Simulation summary

[r²SCAN+rVV10] C26H20N2O4S4 (P-1): mean Bader basin volume (C) = 9.3 Å³, mean Bader basin volume (H) = 6.6 Å³, mean Bader basin volume (O) = 18.1 Å³, mean Bader basin volume (N) = 11.6 Å³, mean Bader basin volume (S) = 24.3 Å³
[r2SCAN meta-GGA] AlB2-type TbB2: states at the Fermi level = 0.30 per eV per atom
[HSE06 hybrid DFT] Sn6As2Te3Se (No. 12): computed band gap with spin-orbit coupling = 0.00 eV
[r2SCAN meta-GGA] Pt2PdBa2 (No. 71): resistivity times mean free path along worst axis = 87.8 ×10⁻¹⁶ Ω m²
[r2SCAN meta-GGA] GaInPt (No. 62): colour CIELAB (L*) = 85, colour CIELAB (a*) = 3, colour CIELAB (b*) = 27, colour CIELAB (C*) = 28
[r2SCAN meta-GGA] PtLu2Si (No. 38): unscreened plasma energy of free electrons = 3.29 eV, least unscreened plasma energy over polarisations = 2.14 eV, lowest plasmon = 15.51 eV, sunlight absorbed by an opaque piece = 45 %, daylight through a 10 nm film = 25 %, width of hyperbolic range = 0.00 eV
[r2SCAN meta-GGA] Ba2Rh3Ir2B4 (Fmmm): elastic constant (C11) = 354 GPa, elastic constant (C12) = 85.3 GPa, elastic constant (C13) = 90.4 GPa, elastic constant (C22) = 208 GPa, elastic constant (C23) = 103 GPa, elastic constant (C33) = 339 GPa
[r2SCAN meta-GGA] TiEuO3Cl (No. 12): electron effective mass = 7.00 m_e
[r2SCAN meta-GGA] Nb4Eu5O15 (No. 164): electrons per atom (filled shells, O 2p) = 4.8, band centre from the Fermi level (filled shells, O 2p) = -5.32 eV
[r2SCAN meta-GGA] SrPdPuO6 (P-31c): sizes of spin moments (with spin-orbit coupling, Pu) = 1.86 μB
[r2SCAN meta-GGA] Ga2Rh4FeMn (No. 123): volume = 13.5 Å³/atom
[r2SCAN meta-GGA] HfV6Ga6 (Immm): net spin moment (with spin-orbit coupling) = 0.90 μB per formula unit